Computed values

| formula | symmetry | system | theory | density of states N(E) averaged over approximately EF ± 0.4 eV [states/eV per atom] |
|---|---|---|---|---|
| PdNi4In | F-43m | Pb-on-In substitution, 1 in 4 | MS-B86bl | 1.088 |
| PtPd3Al3Ge | R3 | Cu-on-Pd substitution, 1 in 12 | PBEsol | 0.289 |
| SrHfZr2N4 | R3m | Ti-on-Zr substitution (site 2 of 2), 1 in 8 | HSE06 | 0.210 |
| NbMnNiAl | F-43m | - | HSE06 | 0.535 |
| TaNb2Mo2Si10 | Fmmm | - | r2SCAN+D3(BJ) | 0.265 |
| Nb2MoCN2 | P3m1 | Sb-on-Nb substitution (next to 3 C and 3 N), 1 in 8 | r2SCAN | 0.116 |
| Zr2In9 | P-3 | - | HSE06 | 0.371 |
| YZn2Al2 | I4/mmm | - | BLYP | 0.286 |
| V4Cr3Ir | P4/mmm | - | HSE06 | 0.434 |
| HfZr3Sb2P2 | P3m1 | neutral Hf-on-Sb antisite (next to 3 Hf and 3 Zr), 32-atom cell | r2SCAN | 0.463 |
| Nb2Si3C5 | P3m1 | - | HSEsol | 0.270 |
| AuCu3 | Pmmm | neutral Au vacancy, 32-atom cell | vdW-DF2 | 0.291 |
| ScAg2Sb | P4/mmm | neutral Sb antisite on the Sc site, 32-atom cell | rev-vdW-DF2 | 0.337 |
| Sc2Ni5Cu5 | Pmmm | La substituting for Sc (next to 10 Cu and 8 Ni), 1 in 4 | rev-vdW-DF2 | 0.681 |
| ordered Sc5Sb1.5As1.5 | P-62m | neutral Sb self-interstitial, 32-atom cell | r2SCAN | 0.732 |
| Ti6Al7 | R-3m | neutral Al antisite on the Ti site (16-fold site), 52-atom cell | PBEsol | 0.649 |